Within LDA, a (110) film of Al5Ni (thickness ~8 Å, Cu replacing the outermost Al atoms) is found to have a density of states within about 0.2 eV of the Fermi level of 0.399 states/eV per atom.